Calculated properties

We ran DD-PBE0 on oxygen interstitial (O_i) in amorphous InGaZnO4 (remark: a learned potential made the glass; not checked against measurements; it may sooner change its charge at most sites; a lower hop is often missed) and found that its standard deviation over sites of the lowest single-hop barrier (charge 0, the O-O bond passes to another pair of O) is 0.20 eV.